Calculated properties

W2Mo2S7Se (Pm)
functional: PBE+D3(BJ)
computed band-gap energy: 0.82 eV